Calculated properties

compound	case	method	remark	result
benzaldehyde adsorbed on TiN(111), with a full layer of O in the places of the next N, and H on one O in three	1.08 intact molecules per nm²	vdW-DF2	an idealized termination; a bond of the surface opens	closest bonding distance of adsorbate O to surface Ti 1.90 Å
GaAs(100)-(2×2), ending in As dimers with one H each	surface As atom (bonded to 2 Ga and As; level with the surface's top heavy atom; one of 4 alike)	r²SCAN on r²SCAN+rVV10 geometries	-	atoms-in-molecules (AIM) charge on As in the ground state -0.35 e; Bader charge on core-ionised As, counting the hole's positive charge -0.48 e